Crystal & Space group & System & Functional & Remark & IP [eV] & observed \\
\hline
Ru$_2$SrBa$_3$O$_9$ & C2/c, #15 & (010) facet, outermost layer a half-occupied layer of Ba$_2$Sr$_2$, subsurface O, from the bulk band edges & HSE06 & - & 3.92 & - \\
GaCuSr$_2$O$_3$S & P4/nmm, #129 & (001) facet, outermost layer O, subsurface Sr, from the bulk band edges & HSE06 & - & 3.37 & - \\
6H-ZnS & P63mc & (10-10) surface, ending in half a plane of ZnS over ZnS, from the bulk band edges & HSE06 & - & 6.84 & ZnS (phase not stated): ionisation energy = 7.6 eV \\
Ca$_4$P$_2$O & I4/mmm, #139 & (103) facet, outermost layer a half-occupied layer of Ca, subsurface P, from the bulk band edges & HSE06 & - & 2.31 & - \\
Cu2CdSiTe2Se2 & Fmm2 & (113) surface, ending in Te over Si, from the bulk band edges & HSE06 & - & 5.17 & - \\
BaTeO$_4$ & P2$_1$/c, #14 & (001) facet, outermost layer O, subsurface Ba, from the bulk band edges & r2SCAN & - & 5.62 & - \\
LuRu3O9 & P21/m & (010) surface, ending in 0.5 O (out of LuO3) over 2 O, from the bulk band edges & HSE06 & - & 6.87 & - \\
ordered Mg$_{0.8}$Cd$_{0.2}$S & I$\bar{4}$m2, #119 & (1110) facet, outermost layer Mg$_4$CdS$_5$, subsurface Mg$_4$CdS$_5$, from the bulk band edges & r2SCAN & - & 6.59 & - \\
C$_{24}$H$_{24}$Cl$_6$Cu$_2$N$_4$O$_8$ & P$\bar{1}$, #2 & (001) facet, outermost layer a half-occupied layer of H, subsurface H, C (out of CH), OH, C, CuO$_2$H$_2$ (out of CuO$_2$H$_3$) and O, from the bulk band edges & HSE06 & - & 7.02 & - \\
ordered GaSb$_{0.5}$P$_{0.5}$ & I$\bar{4}$2d, #122 & (101) facet, outermost layer Sb, subsurface Ga, from the bulk band edges & r2SCAN & - & 4.62 & - \\
Na3In2(PO4)3 & C2/c & (100) surface, ending in O over 2 O, from the bulk band edges & r2SCAN & - & 8.05 & - \\
HoNaSe$_2$ & R$\bar{3}$m, #166 & (0001) facet, outermost layer a half-occupied layer of Na, subsurface Se, from the bulk band edges & r2SCAN+rVV10 & 4f levels left out & 3.27 & - \\
Cu2ZnSiSe3S & Cm & (001) surface, ending in half a plane of Cu over SeS, from the bulk band edges & HSE06 & - & 5.30 & - \\
AuLaBaTe$_3$ & Cmcm, #63 & (010) facet, outermost layer Ba, subsurface 2 Te, from the bulk band edges & r2SCAN+rVV10 & - & 3.11 & - \\
AlCd$_2$AgO$_4$ & I$\bar{4}$2m, #121 & (110) facet, outermost layer AgAlO$_2$, subsurface O, from the bulk band edges & HSE06 & - & 6.48 & - \\
AuSbTe & C2/c, #15 & (110) facet, outermost layer AuTe, subsurface Sb, from the bulk band edges & HSE06 & - & 4.92 & - \\